r²SCAN gives antiperovskite Ca3AuN (r2SCAN structure) an average carrier speed at the Fermi level of 5.17 ×10⁵ m/s.